Task: estimate the PBEsol+U result for Ag1 F6 Rh1 (space group P21/c).
Answer: highest polar longitudinal optical phonon frequency 659 cm^-1